First-principles data

| Formula | System | Functional | Remark | Highest occupied level of the slab's upper half (relative to vacuum) [eV] | Lowest unoccupied level of the slab's upper half (relative to vacuum) [eV] |
|---|---|---|---|---|---|
| AlN(10-10), with one F on each top Al and one H on each top N, after replacing 3.2 N per nm² by 3 F each | 0.93 nm² cell | r2SCAN+rVV10 | a rebuilt layer, which a real surface needn't reach | -9.00 | -4.56 |
| restructured bare (010) surface of β-Ga₂O₃ following adsorption of 5.1 molecules of HF per square nanometer | 1.37 nm² surface cell | HSE06//r2SCAN+rVV10 | a rebuilt layer, which a real surface needn't reach | -9.26 | -3.90 |
| rearranged OH-bearing amorphous InGaZnO₄ slab with 6.9 F atoms per nm² in place of OH | 1.16 nm² surface cell | r2SCAN+rVV10 | one patch of a glass that a learned potential made | -8.28 | -5.96 |
| HF-dosed m-HfO₂(1̄11), initially clean, at an uptake of 10.7 HF nm⁻² | 1.31 nm² surface cell | r2SCAN+rVV10 | a rebuilt layer, which a real surface needn't reach | -7.81 | -2.93 |
| a rearranged form of amorphous Si3N4 with NH2 and NH, after adsorbing 1.7 HCl per nm² | 1.16 nm² cell | r2SCAN+rVV10 | a rebuilt layer, which a real surface needn't reach; one patch of a glass that a learned potential made | -5.67 | -1.20 |
| HF-dosed-and-adsorbed Si(100)(2×1)-H (one H atop each dimer atom, 0.8 HF taken up per nm²) | 1.18 nm² surface cell | HSE06//r2SCAN+rVV10 | a rebuilt layer, which a real surface needn't reach; r2SCAN+rVV10 missed its lab check on level shifts | -5.63 | -3.74 |
| rearranged model of F-containing a-Al₂O₃ with HF adsorbed at an areal density of 5.4 nm⁻² | 1.11 nm² surface cell | HSE06//r2SCAN+rVV10 | a rebuilt layer, which a real surface needn't reach; one patch of a glass that a learned potential made | -8.99 | -2.22 |
| HCl/hydroxylated In₂O₃(111) (bixbyite, 3.4 HCl per nm² adsorbed on a surface with 3.4 bridging OH per nm²) | 1.78 nm² surface cell | r2SCAN+rVV10 | a rebuilt layer, which a real surface needn't reach | -7.30 | -5.37 |